We ran MACE-MPA-0 (machine-learned potential) on Co_Hg in cubic HgTe (No. 216) (on 1 of 16 sublattice sites) and found that its substitutional energy is 1.02 eV.
We ran optB86b-vdW on Br_P in chalcopyrite ZnSiP2 (No. 122) (on 1 of 16 sublattice sites) (remark: doubtful: it includes the strain energy of another functional's geometry) and found that its substitutional energy is 1.69 eV.